DFT results

tetragonal AuMn [#123] | r²SCAN | spin polarization P of the electric current (P < 0 for minority spin): 0.00 % | ħω_p (minimum over directions): 5.75 eV | ωp (maximum over directions): 6.25 eV | bulk resistivity times mean free path, ρ0λ: 11.5 10⁻¹⁶ Ω m² | ρ0λ along the optimal transport axis: 10.3 10⁻¹⁶ Ω m² | resistivity scaling figure of merit ρ0 × λ (worst axis): 12.2 10⁻¹⁶ Ω m²
Ti3C2N [P-3m1] | r²SCAN | spin polarization P of the electric current (P < 0 for minority spin): 0.00 % | ħω_p (minimum over directions): 4.21 eV | ωp (maximum over directions): 5.41 eV | bulk resistivity times mean free path, ρ0λ: 13.3 10⁻¹⁶ Ω m² | ρ0λ along the optimal transport axis: 11.6 10⁻¹⁶ Ω m² | resistivity scaling figure of merit ρ0 × λ (worst axis): 18.6 10⁻¹⁶ Ω m²
orthorhombic IrSr₃ [#62] | r²SCAN | spin polarization P of the electric current (P < 0 for minority spin): 0.00 % | ħω_p (minimum over directions): 1.84 eV | ωp (maximum over directions): 2.55 eV | bulk resistivity times mean free path, ρ0λ: 39.6 10⁻¹⁶ Ω m² | ρ0λ along the optimal transport axis: 30.1 10⁻¹⁶ Ω m² | resistivity scaling figure of merit ρ0 × λ (worst axis): 50.9 10⁻¹⁶ Ω m²
beta-Nb₂N [#162] | r²SCAN | spin polarization P of the electric current (P < 0 for minority spin): 0.00 % | ħω_p (minimum over directions): 3.55 eV | ωp (maximum over directions): 4.48 eV | bulk resistivity times mean free path, ρ0λ: 15.2 10⁻¹⁶ Ω m² | ρ0λ along the optimal transport axis: 11.8 10⁻¹⁶ Ω m² | resistivity scaling figure of merit ρ0 × λ (worst axis): 17.7 10⁻¹⁶ Ω m²